Crystal	Symmetry	Case	Functional	Remark	Result
wurtzite gallium(III) nitride	-	B-Be pair (B_Ga–Be_i), charge +1, spin 1/2, about Cs symmetry, nucleus: Ga with 4 N at 1.91 to 2.11 Å and 1 Be at 2.54 Å, 3.45 Å from the atom with the most spin, mean of 2 alike	r2SCAN on HSE06 geometries	this charge is never the stable one; the isotropic part lacks core polarization; in a test radical the isotropic part was over 25% off the all-electron value	isotropic hf interaction constant a of ⁶⁹Ga 35.2 MHz; axial hyperfine coupling constant b of ⁶⁹Ga (with A∥ = a + 2b) 1.99 MHz
a bilayer of WSiGeN4 (N-Si-N-W-N-Ge-N from the bottom) on WSi2N4 in AbBcBbA BcCaCcB stacking	-	sites lettered from the bottom, anions in capitals, strained to a common lattice	optB86b-vdW	not checked against measurements	energy of the valence band top measured from the vacuum level above -5.611 eV; conduction band minimum relative to the top vacuum level -3.905 eV
rutile titania	P42/mnm	substitutional Co on the Ti site (Co_Ti), charge +1, spin 1, about C1 symmetry, nucleus: O with 3 Ti at 1.94 to 1.98 Å, 2.83 Å from the atom with the most spin	r2SCAN on HSE06 geometries	this charge is never the stable one; in a test radical the isotropic part was over 25% off the all-electron value	Fermi contact hyperfine coupling a_iso of ¹⁷O -1.79 MHz; ¹⁷O dipolar hyperfine coupling T (A∥ = a_iso + 2T) -1.55 MHz
Ga on Hf's site near the interface of amorphous HfO2 on amorphous InGaZn4O7	-	1.0 Å into the amorphous HfO2 from interface 1, at a site bonded to 7 O, Fermi level at the VBM of amorphous InGaZn4O7, against α-Ga and hcp Hf	HSE06	one site in one model; a hybrid's energy for a metal is a doubtful reference; not checked against measurements	defect formation energy in charge state 0 7.77 eV; defect formation energy in charge state -1 8.30 eV
non-crystalline In-Zn oxide of metal composition In:Zn = 1:2	-	O atom (bonded to 2 In and 2 Zn; 2.87 Å from the defect) at an O vacancy holding one H (charge +1; as H on metal; the missing O was bonded to 4 Zn; nearest metals Zn at 1.9 Å, Zn at 1.9 Å, Zn at 2.4 Å, Zn at 3.1 Å and Zn at 3.2 Å)	LAK on r2SCAN geometries	such values missed their lab check; a learned potential made the glass	¹⁷O QCC (C_Q) -2.02 MHz
gas-phase ligand transfer Ru(CH2CHCH2)2(1,5-cod) + Al(CH3)3 → Ru(CH2CHCH2)(CH3)(1,5-cod) + Al(CH2CHCH2)(CH3)2	-	cod: 1,5-cyclooctadiene	transition-state theory with Eckart tunneling on PBE0-D3(BJ)//ωB97X-D3(BJ)	not checked against measurements; part of the path wasn't followed, so the barrier may be higher	log₁₀ of the rate coefficient in cm³ molecule⁻¹ s⁻¹ at 100 °C in the high-pressure limit -31.3; log₁₀ of the rate coefficient in cm³ molecule⁻¹ s⁻¹ at 200 °C in the high-pressure limit -28.1; log₁₀ of the rate coefficient in cm³ molecule⁻¹ s⁻¹ at 300 °C in the high-pressure limit -25.9; log₁₀ of the rate coefficient in cm³ molecule⁻¹ s⁻¹ at 400 °C in the high-pressure limit -24.4
the fourth transition state in the aqueous cleavage of the Si-N bond of Si(NH2)(OH)2-N(SiH3)2 (a cluster model of silicon nitride) by H2F3⁻	-	3 further explicit waters, etchant at 1 mol/L, associative path; at this point: Si-N breaks	B3LYP-D4/C-PCM	-	Si–N_LG distance (LG: leaving group) 2.489 Å; imaginary-mode frequency νi (magnitude) 100 1/cm
amorphous InGaZnO_x (In/Ga/Zn molar ratio 1/2/1)	-	O atom (bonded to 1 Ga and 3 Zn at 1.89 to 2.12 Å), defect-free, quenched sample 5	r2SCAN with semicore states	such values missed their lab check; a learned potential made the glass	¹⁷O QCC (C_Q) -3.25 MHz
ordered Hf0.5Zr0.5O2	Pc	Sr-vacancy pair (Sr_Hf–V_O), polar orthorhombic phase, Hf and Zr in alternate (001) planes, charge -1, spin 1/2, on the O site with 2 Hf and 1 Zr at a mean 2.11 Å, about C1 symmetry, nucleus: O with 2 Hf at 2.09 to 2.33 Å and 2 Zr at 2.16 to 2.24 Å, 2.24 Å from the atom with the most spin	HSE06	-	Fermi contact hyperfine coupling a_iso of ¹⁷O -15.2 MHz; ¹⁷O dipolar hyperfine coupling T (A∥ = a_iso + 2T) -4.89 MHz; Voronoi spin population of the atom 0.080 electrons; site-projected net spin of s character (PAW sphere) 0.002 electrons; p-orbital spin population in the atom's PAW sphere 0.018 electrons
O(2×2)/Ru(0001) surface with hcp-site O at 1/4 ML coverage	-	C atom (bonded to 2 H, N and C; C-N 1.47 Å, C-C 1.52 Å) of intact adsorbed Hf(NEtMe)4, coverage 0.57 per nm²	RPBE ΔSCF on r2SCAN+rVV10 geometries	not checked against measurements	core-level C 1s binding-energy shift (relative to C bonded to 2 H, N and C in gaseous Hf(NEtMe)4, after adding the adsorbate-free surface's work function) -0.29 eV
GaF3(01-12) at its fivefold site	-	reaction Ga(dmae)2* + F* + Hdmae(g) → Ga(dmae)3* + HF(g) (dmae = 2-dimethylaminoethoxide) at a top Ga atom (originally bonded to 5 F), 2.01 nm² cell	r2SCAN+rVV10	not checked against measurements; a state may be metastable	reaction energy of the ligand's uptake -0.05 eV
cubic carbon	Fd-3m	Be-Si pair (Be_C–Si_C), in its lowest form at each charge	r2SCAN	the pair may not be bound	lowest principal elastic dipole moment at charge -2 and EF = Ev (positive sign: defect expands the lattice) 34.0 eV; middle principal elastic dipole moment at charge -2, Fermi level at VBM (sign convention: positive expands the crystal) 37.0 eV; P1 in the -2 charge state for EF = Ev (elastic dipole principal values ordered P1 ≥ P2 ≥ P3, positive for dilatation of the crystal) 37.0 eV